* trigonal MgCu7S5Se3 (space group P3m1), ε_biax = +0.5% in the (0001) plane: PET-MAD-S 1.6 (machine-learned potential) energy relative to the unstrained cell 0.336 meV/atom, mean in-plane stress, positive in tension 0.564 GPa
* hexagonal SmAgPb (space group P63mc), strained +1.5% in shear between [1-100] and [0001]: PET-OMat-S (machine-learned potential) energy relative to the unstrained cell 0.747 meV/atom, shear stress 0.604 GPa
* monoclinic BaAl2ZrO6 (space group P21/c), biaxially strained by +2.4% in the (001) plane, cell otherwise fixed: rigid-ion Morse (force field) energy relative to the unstrained cell 13.79 meV/atom, mean in-plane stress, positive in tension 6.640 GPa
* Ni5Ag3In4 (space group P3m1), +4.5% uniaxial strain along [11-20], other dimensions held: DFT (PBEsol) (remark: doubtful) energy relative to the unstrained cell 17.50 meV/atom